Task: estimate the PBEsol result for the (11-20) surface of PdTeSe in P3m1 (5.9 Å film).
Answer: surface energy 0.73 J/m2

Q: What does LDA give for the (11-20) surface of BaAgAs in P63/mmc (9.0 Å film)?
A: The electron affinity is 3.18 eV.

Task: estimate the PET-OMat-S (machine-learned potential) result for the (010) facet of cobalt nickel silicide CoNiSi2 in Pmc2_1, orthorhombic (17.3 Å thin film).
Answer: surface energy 2.89 J/m2

Q: What does PET-MAD-S 1.6 (machine-learned potential) give for B3PAsSb in P3m1, trigonal?
A: The volume is 14.4 Å³/atom.

Q: What does r2SCAN give for Cu substituting for Fe in C15 LuFe2 in Fd-3m (25% Cu)?
A: The density of states within about 0.4 eV of the Fermi level is 0.862 states/eV per atom, the spin polarisation near the Fermi level is -52.70 %, the net spin moment of the cell is 5.825 μB and the largest spin moment on one atom is 2.493 μB.

Q: What does HSE06@PBE give for zirconium oxide in P4_2/nmc, tetragonal?
A: The calculated band gap is 6.12 eV.
When ZrO2 (P42/nmc) is measured, the band gap is 5.8 eV (tetragonal).

Task: estimate the LDA result for LaYO2I2 in Imma, orthorhombic (remark: doubtful).
Answer: hole mass (harmonic mean over directions) 0.585 m_e

Q: What does LDA give for the (010) facet of monoclinic hafnium dioxide (7.7 Å thin film)?
A: The mean distance to the nearest neighbour is 1.995 Å, the distance between the film's outermost nuclei is 6.716 Å and the shortest distance between two atoms is 1.902 Å.